Calculated properties

When ordered W0.8Mo0.2C in No. 38 is calculated with DFT-PBEsol, the energy of formation is -0.2 eV per atom. When ordered Ga1.5Al1.5P2Bi in No. 25 is calculated with DFT (r2SCAN), the energy of formation is -0.4 eV per atom. When BaMgSeS in No. 25 is calculated with DFT (LDA), the energy of formation is -1.8 eV per atom. We ran DFT-PBEsol on MgLu3C in No. 221 and found that its energy of formation is -0.2 eV per atom. When hollandite TiO2 in No. 87 is calculated with DFT-PBEsol, the energy of formation is -3.1 eV per atom. In the lab, TiO2 (rutile, P42/mnm) shows a formation enthalpy of -944 kJ/mol (298 K). When Sn2Si3Ge5 in R3m is calculated with r2SCAN+rVV10, the energy of formation is 0.1 eV per atom. When HfSe2IBr in C2 is calculated with rVV10, the energy of formation is -1.1 eV per atom. We ran DFT (LDA) on C16 Al2Cu and found that its energy of formation is -0.2 eV per atom. Experiment gives it a formation enthalpy of -9.75 kcal/mol (298 K).